DFT results

Formula  Space group  Case  Theory  Remark  Electron band mass [m_0]
rhombohedral LaTlS2  R-3m  in the unit cell of LaTlSe2  LDA  -  0.82
tetragonal LiAgGa2Se4  I-4  -  r²SCAN+D3(BJ)  -  0.18
tetragonal Sn2CdZnSe4  I-42m  -  r2SCAN  -  0.30
cubic NaCaCoH6  F-43m  in the unit cell of NaSrCoH6  HSE06  -  0.71
Ba3HfMn2O9  P-3m1  +1.5% shear strain between [0001] and [11-20]  r2SCAN  doubtful  0.61
trigonal KAg3CdC6N6  P312  +1.5% equibiaxial strain in (0001), other strain components zero  PBEsol  -  0.54
rhombohedral Al6Si5  R-3c  -  HSE06  -  0.24
rhombohedral Ge6SnSe8  R-3  strained +1.2% in shear between [1-100] and [0001]  LAK  -  0.63
orthorhombic Cs2PbTe2  Ibam  ε_biax = -1.2% in the (001) plane  PBEsol  doubtful  1.20
cubic Hf4IrRh3As4  P-43m  -  vdW-DF-cx  -  0.12
tetragonal Tl2NbO3F  I4mm  -  PBEsol  doubtful  0.44
wurtzite-derived BeSiN2  -  -  PBEsol  -  0.47